First-principles data

[r²SCAN] Zr4Al3 (P6/mmm, No. 191) (remark: not checked against measurements): SF, summed over both spins = 17.7 Å⁻², ⟨vF⟩ = 5.46 ×10⁵ m/s, Fermi-level DOS per atom = 0.451 states/(eV atom)
[RPBE] Au2TiAl (Fm-3m, No. 225) (remark: not checked against measurements; the lattice has imaginary phonons at 295 K in one or more functionals): SF, summed over both spins = 23.1 Å⁻², ⟨vF⟩ = 5.14 ×10⁵ m/s, Fermi-level DOS per atom = 0.521 states/(eV atom)
[r²SCAN + spin-orbit coupling] Al4Ca (I4/mmm, No. 139) (remark: not checked against measurements): SF, summed over both spins = 15.8 Å⁻², ⟨vF⟩ = 8.50 ×10⁵ m/s, Fermi-level DOS per atom = 0.274 states/(eV atom)
[r²SCAN + spin-orbit coupling] Nb2AlC MAX phase (P6_3/mmc, No. 194) (remark: not checked against measurements): SF, summed over both spins = 22.9 Å⁻², ⟨vF⟩ = 6.07 ×10⁵ m/s, Fermi-level DOS per atom = 0.398 states/(eV atom)
[RPBE] CuS2 (Pnnm) (remark: not checked against measurements): SF, summed over both spins = 23.9 Å⁻², ⟨vF⟩ = 5.67 ×10⁵ m/s, Fermi-level DOS per atom = 0.469 states/(eV atom)
[r²SCAN + spin-orbit coupling] orthorhombic nickel monosilicide (Pnma, No. 62) (remark: not checked against measurements): SF, summed over both spins = 24.3 Å⁻², ⟨vF⟩ = 7.53 ×10⁵ m/s, Fermi-level DOS per atom = 0.248 states/(eV atom)
[LAK] Zr2Al (I4/mcm, No. 140) (remark: not checked against measurements): SF, summed over both spins = 22.4 Å⁻², ⟨vF⟩ = 3.92 ×10⁵ m/s, Fermi-level DOS per atom = 0.836 states/(eV atom)
[LAK] Ta3Be2 (P4/mbm, No. 127) (remark: not checked against measurements): SF, summed over both spins = 32.3 Å⁻², ⟨vF⟩ = 4.72 ×10⁵ m/s, Fermi-level DOS per atom = 0.650 states/(eV atom)